Computed values

Co1 Ge8 Ir1 Pd2 (C2, #5), at a pressure of 6 GPa by r²SCAN -> lattice constant a 5.807 Å, lattice constant b 11.22 Å, lattice constant c 5.745 Å, density 9.270 g/cm³, mean distance to the nearest neighbour 2.479 Å, shortest distance from Ir to its first shell of neighbours 2.543 Å
Cu3 In5 Ni2 (P3m1, #156) by MGGAC -> calculated band gap 0.0 eV
Al6 Si5 (R3̄c, #167) by HSE12 -> calculated band gap 1.2 eV
C2 Ca1 F6 O6 S2 (R3̄, #148), -2.4% (0001) biaxial strain by PBEsol+D3 -> calculated smallest direct gap 7.096 eV
Mg4 S3 Te3 Zn2 (P3m1, #156) by PET-OMat-S+D3(BJ) (machine-learned potential) -> shear modulus (Hill average) 15.85 GPa, Young's modulus (Hill average) 43.09 GPa, elastic constant C11 82.91 GPa, elastic constant C12 41.24 GPa, elastic constant C13 31.43 GPa, elastic constant C33 85.26 GPa
Ga1 S1 (R3̄m, #166), uniaxial ε_[112̄0] = +2.4%, ε_⊥ = 0 by PET-OMAD-S+D3(BJ) (machine-learned potential) -> energy relative to the unstrained cell 4.033 meV/atom, uniaxial stress, positive in tension 2.550 GPa
Sr3Tl (P4/mmm), on the lattice of Sr3Al by DFT-LDA -> bulk modulus 28 GPa
Ba4GeBr10 (I4/m) by r²SCAN -> energy of formation -2.2 eV/atom
Cd1 Mg1 O4 Zn2 (R3m, #160) by MACE-MPA-0 (machine-learned potential) -> volume 13 Å³/atom
Co2 Cu3 Ni2 (Imm2, #44), -1% [001] uniaxial strain by EAM (force field) -> energy relative to the unstrained cell 0.716 meV/atom, uniaxial stress, positive in tension -2.080 GPa
Al1 Au1 Sc1 (P6̄2c, #190), +0.8% (101̄0) biaxial strain by HSE -> density of states within about 0.4 eV of the Fermi level 0.350 states/eV per atom, mean in-plane stress, positive in tension 1.476 GPa
AgCu (P4/mmm), +1% uniaxial strain along [100] by PET-OMAD-S (machine-learned potential) -> volume 14 Å³/atom
Ga1 Hf1 Zn1 (P6₃/mmc, #194) by r²SCAN -> density 10.47 g/cm³, mean distance to the nearest neighbour 2.610 Å, lattice constant a 4.248 Å, lattice constant c 6.364 Å, mean distance from the Hf site to its 14 nearest neighbours 2.960 Å
Cd1 Cu3 O4 (R3̄m, #166) by SevenNet-0 (machine-learned potential) -> energy of formation -0.5 eV/atom
HgCd7S6Se2 (P3m1) by PET-OMat-S (machine-learned potential) -> bulk modulus 50 GPa
Al1 Ni1 (R3̄m, #166) by r²SCAN -> density 5.836 g/cm³, mean distance to the nearest neighbour 2.484 Å, lattice constant a 2.696 Å, lattice constant c 11.62 Å, shortest distance from Ni to another atom 2.484 Å; vs experiment: Al1 Ni1 (Pm-3m): density = 5.86 g/cm³